{"compound": "neodymium(III) oxide", "space_group": "Pmmn", "method": "r2SCAN meta-GGA", "formation energy [eV per atom]": -3.58, "lab value": "Nd2O3 (P-3m1): formation enthalpy = -442 kcal/mol (298 K)"}
{"compound": "LaYBrCl2", "space_group": "C2/m", "method": "r2SCAN meta-GGA", "formation energy [eV per atom]": -2.04}